Calculated properties

bare Ru(101̄0) slab, reaction Hf(NMe2)4 → C8H23HfN4* + H* (by C-H scission; Hf(NMe2)4 = tetrakis(dimethylamido)hafnium) at a full inhibitor layer of (dimethylamino)trimethylsilane (bound by SiMe3(NMe2) → SiC5H14N* + ½ H2; 2.2 per nm²), 0.92 nm² cell by r²SCAN+rVV10 (remark: its electronic state is in doubt; r2SCAN+rVV10's magnetism here may be an artefact) => reacting C-H distance at the transition state 1.67 Å, reacting H-Ru distance at the transition state 2.11 Å, reacting C-Ru distance at the transition state 2.40 Å
W(110)-(2×1)-O (0.5 ML, threefold hollow sites), reaction Hf(NMe2)4 → C8H23HfN4* + H* (by C-H scission, on the surface's metal atoms; Hf(NMe2)4 = tetrakis(dimethylamido)hafnium) at a full inhibitor layer of (dimethylamino)trimethylsilane (bound by SiMe3(NMe2) → SiC3H9* + C2H6N*; 1.2 per nm²), 1.70 nm² cell by r²SCAN+rVV10 => reacting C-H distance at the transition state 1.79 Å, reacting H-W distance at the transition state 1.92 Å, reacting C-W distance at the transition state 3.46 Å
bare Cu(111) slab, reaction SiH2(NEt2)2 → C8H21N2Si* + H* (by C-H scission; SiH2(NEt2)2 = bis(diethylamino)silane) at a full inhibitor layer of aniline (bound by aniline → C6H6N* + ½ H2; 5.4 per nm²), less one molecule per cell,, 1.48 nm² cell by r²SCAN+rVV10 => reacting C-H distance at the transition state 1.81 Å, reacting H-Cu distance at the transition state 1.61 Å, reacting C-Cu distance at the transition state 2.18 Å